DFT results

Co(0001) (clean surface), C atom (bonded to H and 2 C; one of 5 alike) of intact adsorbed MgCp2, coverage = 1.19/nm2 / RPBE ΔSCF on r²SCAN+rVV10 geometries (remark: its lab check passed, but had no case like this; partly dissociated, with a bond stretched by over 18%; at best metastable, as a reacted form is lower) / core-level C 1s binding energy (from the Fermi level, calibrated to one measured line): 284.16 eV
MoSi2 (moly disilicide) (No. 180), C40 phase, under uniaxial tensile stress along [2-1-10] / r2SCAN (remark: treated as a metal, though r2SCAN gives it a small gap) / distance between the Si-Si neighbours that the load stretches most (at 12.5% tensile strain): 2.957 Å / distance between the Si-Si neighbours that the load stretches most (at 15% tensile strain): 3.021 Å / distance between the Si-Si neighbours that the load stretches most (at 17.5% tensile strain): 3.079 Å / distance between the Si-Si neighbours that the load stretches most (at 20% tensile strain): 3.144 Å / distance between the Si-Si neighbours that the load stretches most (at 22.5% tensile strain): 3.197 Å
α-cristobalite SiO2(101) with 4.9 single silanols per nm², reaction O-GaEt2* + N2H4 → O-GaEt(NHNH2)* + C2H6 (co-reactant's ligand exchange; following O-H* + GaEt3 → O-GaEt2* + C2H6; the grafted Ga is bonded to one O and one OH of the surface), 1.63 nm² cell / r²SCAN+rVV10 / length of the new Ga-N bond in the product: 1.92 Å / length of the new H-O bond in the product: 1.07 Å
monoclinic hafnium(IV) oxide, Ca substituting for Hf paired with C substituting for O, charge -1, spin 1/2, on the O site with 3 Hf at a mean 2.08 Å, about C1 symmetry, nucleus: C with 1 O at 1.47 Å and 2 Hf at 2.14 to 2.22 Å, part of the defect and with the most spin / r²SCAN on HSE06 geometries (remark: in a test radical the isotropic part was over 25% off the all-electron value) / isotropic ¹³C hyperfine coupling a: 150 MHz / axial ¹³C hyperfine coupling b (A∥ = a + 2b): 66.0 MHz
ScBr3* → ScBr2* + Br* on Al/Sc-terminated Al3Sc(111) with 8.6 preadsorbed CH3 per nm², cell cross-section 1.16 nm^2 / harmonic transition-state theory on r²SCAN+rVV10//rev-vdW-DF2 (remark: the same calculation in rev-vdW-DF2 missed its lab check on clean surfaces' barriers; the layer rearranges into a higher form than its reference, and a lower one may exist; the barrier may be too high, as the path starts above the reactants' lowest state; the saddle has no imaginary mode on a rigid slab; may be too fast, as any rise to the separated fragments isn't counted) / log10 of the forward rate constant in s⁻¹ (200 °C): -7.1 / log10 of the forward rate constant in s⁻¹ (300 °C): -3.8 / log10 of the forward rate constant in s⁻¹ (400 °C): -1.5
BaTiO3 perovskite (2 Er_Ti + 1 O vacancy per 8 f.u.), zero-stress geometry in P1, lowest-energy atomic arrangement found, axes chosen so that apc ≤ bpc ≤ cpc / r²SCAN+rVV10 (remark: not checked against measurements; includes local shifts around the defects) / mean polar displacement of Ti along a: 0.117 Å / mean polar displacement of Ti along b: 0.117 Å / mean polar displacement of Ti along c: 0.054 Å / ionic polarization from formal charges: 17.1 μC/cm²
amorphous In-Ga oxide (In:Ga = 1:5), O atom (bonded to 3 Ga at 1.84 to 1.95 Å), defect-free, quenched sample 8 / r²SCAN with semicore states (remark: such values missed their lab check; a learned potential made the glass) / quadrupole coupling C_Q of ¹⁷O: 5.71 MHz
SiH3SiHSiH3 adsorbed on Si-terminated IrSi(011) (axes b < a < c) carrying 7.6 preadsorbed Si per nm², cell cross-section 1.57 nm^2 / r²SCAN+rVV10//rev-vdW-DF2 (remark: the same calculation in rev-vdW-DF2 missed its lab check on clean surfaces) / formation energy (against SiH4(g) and H2(g)): -1.16 eV
aqueous cleavage of the Si-O bond of Si(OH)3-OCH3 (a cluster model of deposited SiO2) by water (helped by H3PO4), microsolvated by 3 extra waters, 1 mol/L etchant, associative route / ωB97M-V/SMD//B3LYP-D4 (remark: this method missed its lab check; in ωB97M-V/SMD it lies below a neighboring minimum, so is no barrier from that side) / Gibbs energy of the second transition state relative to the separated reactants (Si-O breaks and H transfer, 25 °C): 61.2 kJ/mol
hydroxylated (-111) surface of monoclinic ZrO2 with 4.5 bridging OH groups per nm², surface O atom (bonded to 3 Zr, and to Zr of the adsorbate; 0.8 Å below the adsorbate-free surface's top heavy atom) beside intact adsorbed Zr(NMe2)4, coverage = 0.75/nm2 / r²SCAN+rVV10 (remark: a bond of the surface opens) / shortest bond length O-Zr: 2.20 Å / longest bond length O-Zr: 2.30 Å / bond length O-Zr (to the adsorbate): 2.24 Å
NbN (P-6m2), Ir on N's site / optB86b-vdW on r²SCAN geometries (remark: not checked against measurements) / solution energy (against bulk Ir and N2): 9.49 eV
Sb substituting for Si at the coincidence interface of B20 CoSi(001) with N-terminated TiN(111), Γ = 1/1.15 atoms/nm², 6:15 interface supercell, twisted by 0°, TiN lattice strained 1.5% and -2.4% / r2SCAN (remark: not checked against measurements; an idealized interface, with no sites tried inside the TiN; r2SCAN probably overstates its magnetism; may not be fully relaxed; the host has moments that may be an artifact; the interface was relaxed in a higher electronic state) / free-surface segregation energy from a substitutional site in bulk CoSi (negative if bound) (solute on the CoSi fracture surface): -3.09 eV